LAK predicts that HgMg$_3$Te$_2$Se$_2$ [Cmm2] has a mixing enthalpy with respect to P$\bar{4}$3m HgMg$_3$Se$_4$ and P$\bar{4}$3m HgMg$_3$Te$_4$ of 15.64 meV atom⁻¹.